Calculated properties

Formula, Symmetry, Case, Theory, Remark, Result
LiCuO2, C2/m, at 5 GPa, optB88-vdW, -, lowest Γ-point phonon frequency excluding acoustic modes (imaginary reported as negative) 208.3 cm-1
Ca3PbSe4, Pmmm, -, MACE-MPA-0 (machine-learned potential), -, volume per atom 27.7 A^3/atom
Nb2CN, P4/mmm, sheared by +2.25% between the [110] and [001] axes, WC, doubtful: the differences between the cells may be largely numerical noise or rounding, D(E) averaged from about 0.2 eV below to about 0.2 eV above EF 0.432 states/eV per atom
rock-salt vanadium carbide, -, at the lattice parameters of VN, MS2, -, D(E) averaged from about 0.2 eV below to about 0.2 eV above EF 0.522 states/eV per atom; mean carrier speed at the Fermi energy 5.007 10⁵ m/s
Mo3Al5, P4/mmm, -, LAK, -, D(E) averaged from about 0.2 eV below to about 0.2 eV above EF 0.570 states/eV per atom
ordered Ga0.75Al0.25P0.75Sb0.25, Pmm2, -, GFN1-xTB (tight binding), without LO-TO splitting, ω_max(Γ) 402 cm-1
ordered Sn0.25Si0.75C, P3m1, (0001) plane strained biaxially by +2.25%, HSE06@PBE, -, computed band gap Eg 2.18 eV
V3Mn3Sn2, Amm2, -, GGA-PBEsol, -, D(E) averaged from about 0.2 eV below to about 0.2 eV above EF 0.884 states/eV per atom; spin polarization near EF 23.21 %; maximum spin magnetic moment on a single atom 1.447 μ_B